Computed values

| compound | system | functional | remark | result |
|---|---|---|---|---|
| interstitial H near the interface in model 2 of a-SiO₂ on a-InGaZnO₄ | 5.1 Å deep in the amorphous InGaZnO₄ measured from interface #2, number of bonds: 1 to O for charge +1 e, 1 to Ga for charge -1 e | HSE06 hybrid DFT | one site in one model; one charge is only metastable; this method missed its lab check | E_t − E_v (+1/-1), a-InGaZnO₄ 3.83 eV; E_C − E_t (+1/-1, a-InGaZnO₄) -1.20 eV; E_t − E_v (+1/-1), a-SiO₂ 4.58 eV; E_C − E_t (+1/-1, a-SiO₂) 2.89 eV |
| an O vacancy with added H near the interface of amorphous Al2O3 on amorphous InGaZnO4 | 5.1 Å into the amorphous Al2O3 from interface 2 | TASK | one site in one model; one charge is only metastable; the passivant doesn't stay bonded at the defect; includes a wider rearrangement of the stack; its depth differs with its charge; the same calculation in HSE06 missed its lab check | E_t − E_v (+3/+2), a-InGaZnO₄ 5.26 eV; E_t − E_v (+3/+1), a-InGaZnO₄ 2.50 eV |
| substitutional tungsten (W_Ga) near the interface in an amorphous HfO₂-on-InGaZnO₄ stack, both layers amorphous | 2.8 angstroms inside the InGaZnO₄ (amorphous) from interface 1 | HSE06 hybrid DFT | one site in one model; a metastable level; the glass itself may hold the carrier; this method missed its lab check | E_t − E_v (+2/+1), a-InGaZnO₄ 2.53 eV |